Simulation summary

With HSE06, we obtain for As on Ga's site next to a vacancy of Ga in zinc-blende GaAs in F-43m (charge -2, spin 1/2, about Cs symmetry, nucleus: As with 3 Ga at 2.46 Å and 1 As at 2.58 Å, with the most spin) (remark: the isotropic part lacks core polarization; in a test radical the isotropic part was over 25% off the all-electron value) a smallest-magnitude principal value of the ⁷⁵As hyperfine tensor of 223 MHz, an arsenic-75 hyperfine tensor eigenvalue with the middle absolute value of 225 MHz and a ⁷⁵As hyperfine principal component Azz (largest in magnitude) of 405 MHz.